DFT results

r²SCAN gives PtLi₂Sb (110) (space group F4̄3m) (d_slab = 4.5 Å) a theoretical bandgap energy of 0.0 eV.
PBE+D3(BJ) gives a sheet of GeP (space group C2/m) (3 layers) a harmonic mean of the directional hole effective masses of 0.289 m0.
RPBE gives a neutral Mo_W center in ordered W₀.₂₅Mo₀.₇₅N (space group P6̄m2) (pure-element reservoirs, 32-atom supercell) (remark: doubtful: it includes the strain energy of another functional's geometry) a formation energy E_f of -0.3 eV.
MACE-MPA-0+D3(BJ) (machine-learned potential) gives LuYLa₂O₆ (space group P3m1) (remark: without LO-TO splitting) an ω_max(Γ) of 578 cm⁻¹.